| crystal | space group | case | method | remark | result |
|---|---|---|---|---|---|
| β-Si3N4 | P63/m | P on N's site, charge +1, spin 1/2, on the N site with 3 Si at a mean 1.73 Å, about C3h symmetry, nucleus: N with 3 Si at 1.73 Å, 5.77 Å from the atom with the most spin, mean of 2 alike | DD-PBE0 on HSE06 geometries | this charge is never the stable one | isotropic ¹⁴N hfcc 0.51 MHz; b(¹⁴N) in A∥ = a + 2b 0.33 MHz; ¹⁴N nuclear quadrupole coupling constant -2.22 MHz; Voronoi spin population of the atom 0.005 electrons |
| wurtzite AlN | P63mc | interstitial N, charge -2, spin 1/2, about Cs symmetry, nucleus: N with 3 Al at 1.77 to 1.92 Å, part of the defect, 2.08 Å from the atom with the most spin | hybrid DFT (HSE06) | this charge is never the stable one | isotropic ¹⁴N hfcc 36.3 MHz; b(¹⁴N) in A∥ = a + 2b 19.4 MHz; ¹⁴N nuclear quadrupole coupling constant 3.67 MHz; ηQ 0.16; Voronoi spin population of the atom 0.390 electrons; l = 0 projected spin population in the atom's PAW sphere 0.017 electrons |
| wurtzite GaN | P63mc | B on Ga's site next to a vacancy of Ga, charge -2, spin 1/2, about C1 symmetry, nucleus: N with 1 B at 1.60 Å and 2 Ga at 1.99 to 2.00 Å, with the most spin | hybrid DFT (HSE06) | - | isotropic ¹⁴N hfcc 37.5 MHz; b(¹⁴N) in A∥ = a + 2b 39.7 MHz; ¹⁴N nuclear quadrupole coupling constant 3.70 MHz; ηQ 0.33; Voronoi spin population of the atom 0.851 electrons; l = 0 projected spin population in the atom's PAW sphere 0.024 electrons |
| sinoite (Si2N2O) | - | antisite nitrogen on the oxygen sublattice, charge 0, spin 1/2, about Cs symmetry, nucleus: N with 2 Si at 1.70 Å, part of the defect and with the most spin | r2SCAN on HSE06 geometries | in a test radical the isotropic part was over 25% off the all-electron value | isotropic ¹⁴N hfcc 48.1 MHz; b(¹⁴N) in A∥ = a + 2b 37.0 MHz |